First-principles data

At the PET-OMat-S (machine-learned potential) level, CuAg5Sn2 [#6] (under uniaxial strain of -1.5% in the [001] direction) (remark: doubtful: this method may have relaxed the cell to another structure than the given one) shows a strain-induced change in total energy of -0.079 meV atom⁻¹ and a uniaxial stress (tension positive) of -0.221 GPa.
At the HSE06 hybrid DFT level, Cs2NaZnF6 [#225] ((111)-plane biaxial strain: +0.5%) shows a strain-induced change in total energy of 0.187 meV atom⁻¹ and a half-trace of the in-plane stress tensor (compression negative) of 0.345 GPa.